BaPr2Se3 (#164) / r2SCAN meta-GGA / coherence length without defects in r2SCAN 1398 nm / London penetration depth without defects in r2SCAN 76 nm / product of λ and the phonons' mean square energy in r2SCAN 68 meV² / logarithmic mean energy of the phonons that couple in r2SCAN 10.6 meV